{"compound": "Mg3ZnSeTe3", "space_group": "#8", "method": "DFT-PBEsol", "remark": "without LO-TO splitting", "highest zone-center phonon [cm-1]": 288}
{"compound": "Nb6C2ON3", "space_group": "#8", "system": "(001)-plane biaxial strain: -1.2%", "method": "DFT-PBEsol", "remark": "without LO-TO splitting", "highest zone-center phonon [cm-1]": 744}
{"compound": "Lu4PAsBiSb", "space_group": "#10", "method": "DFT-r2SCAN", "remark": "without LO-TO splitting", "highest zone-center phonon [cm-1]": 261}
{"compound": "Ga2AlBSb4", "space_group": "P3m1", "system": "-2% biaxial strain in the (0001) plane", "method": "MACE-MPA-0 (machine-learned potential)", "remark": "without LO-TO splitting", "highest zone-center phonon [cm-1]": 451}